ScAlN2(010) [Pmc2_1]/RuAl(110) [Pm-3m] interface by r2SCAN+rVV10 (remark: this method missed its lab check) -> static permittivity of the film along the normal 9.85
Ga2O3(01-12) [R-3c]/NiSi(001) [Pnma] interface by r2SCAN+rVV10 (remark: this method missed its lab check) -> static permittivity of the film along the normal 13.6
SiO2(001) [P4_12_12]/HfN(100) [Fm-3m] interface by r2SCAN+rVV10 (remark: this method missed its lab check) -> static permittivity of the film along the normal 3.87
P42/mnm MgF2(100) on Im-3m Nb(100) by r2SCAN+rVV10 (remark: this method missed its lab check) -> static permittivity of the film along the normal 5.35